Calculated properties

KRbCl4F2 [P4/mmm] by PET-MAD-S 1.6+D3(BJ) (machine-learned potential) => mixing energy relative to RbCl2F and KCl2F in the P4/mmm structure 4.827 meV atom⁻¹
Mg3BN3(0001) slab [P63/m], 6.7 Å slab by DFT-PBEsol => theoretical Eg^dir 1.992 eV
Mn3Fe3PtNi [P4mm] by DFT-r2SCAN => electronic density of states near the Fermi level (within about 0.4 eV) 0.633 states/eV per atom, spin polarization near the Fermi level -54.16 %
SrPt2CuSi2(10-10) slab [P-3m1], 14.4 Å slab by mBEEF (remark: doubtful: it includes the strain energy of another functional's geometry) => E_surf 1.60 J/m^2
Pd4Te(001) slab [P-421c], 11.5 Å slab by DFT-HSE06 (remark: doubtful: it includes the strain energy of another functional's geometry) => E_surf 1.19 J/m^2
Li2BiSbTe4 [P2/m], neutral F interstitial (F_i), 32-atom simulation cell by DFT-r2SCAN => theoretical largest Eg near the Fermi energy 1.178 eV, theoretical E_LUMO − E_HOMO 0.000 eV
InSnI3(110) slab [C2/m], 4.3 Å slab by SOGGA => ionization potential 5.73 eV
L21 TiPd2Al(110) slab, 6.6 Å slab by DFT-r2SCAN => vacuum work function 4.21 eV
Ga8PAs7 [Cm] by N12 => theoretical largest Eg near the Fermi energy 0.663 eV, theoretical E_LUMO − E_HOMO 0.663 eV
2H delafossite AgAlO2, Pt atom occupying an Al lattice site (PtAl), site fraction 1/8 by r2SCAN+rVV10 (remark: doubtful) => total spin magnetic moment of the cell 0.188 μB, maximum site-projected spin moment 0.087 μB
Y8Ge5Sn [I-4], neutral Sn-on-Ge antisite (SnGe) (site 1 of 2), 28-atom supercell, elemental reference states by r2SCAN+SOC (remark: doubtful: it includes the strain energy of another functional's geometry) => defect formation enthalpy ΔHf 0.46 eV
G-phase Ti6Ni7Al16 by mBEEF (remark: doubtful: it includes the strain energy of another functional's geometry) => formation enthalpy -0.64 eV/atom